Simulation summary

monoclinic Sc5AsSe5 in C2/m, no. 12, (010) slab, 8.1 Å thin film
functional: DFT-LDA
density of states within about 0.2 eV of the Fermi level: 0.346 states/eV per atom

cobalt distannide (CoSn2), slab model of the (100) surface, thickness of about 13 Å, with substitution of the outermost Sn by Ge
functional: r2SCAN meta-GGA
density of states within about 0.2 eV of the Fermi level: 0.588 states/eV per atom